Simulation summary

| crystal | case | functional | remark | result |
|---|---|---|---|---|
| face-centered cubic metallic lead | - | RPBE + Boltzmann transport | the lattice has imaginary phonons at 295 K in one or more functionals | λ_mfp at 295 K, from ρλ/ρ_e-ph 5.54 nm; λ_e (current-weighted, T = 295 K) 6.23 nm |
| the reaction Ta(N(CH3)2)4* → Ta(N(CH3)2)3* + N(CH3)2* on N-terminated ε-TaN(10-11) | - | RPBE//rev-vdW-DF2 | the top lies below the separated reactants or products | barrier height from the adsorbed reactant to the transition state -0.03 eV |
| protolytic equilibrium [MoO2(C2O4)(H2O)2] ⇌ [MoO2(C2O4)(OH)(H2O)]⁻ + H⁺ in aqueous medium | ligand, in any protonation state: oxalate | ωB97M-V/SMD//B3LYP-D4 with 12 explicit outer waters | this method missed its lab check; the method's mean absolute error on like measurements is 1.6 log units | negative base-10 logarithm of the acid dissociation constant at 25 °C -2.0; standard Gibbs free energy change for the reaction at 25 °C -11.5 kJ/mol |
| amorphous oxide of In and Zn in the atomic ratio 1:2 | In atom (bonded to 6 O at 2.12 to 2.33 Å), sample 2, generated by quenching, no defect introduced | r2SCAN with semicore states | such values missed their lab check, which had only other elements; a learned potential made the glass | ¹¹⁵In quadrupolar coupling constant C_Q -167 MHz |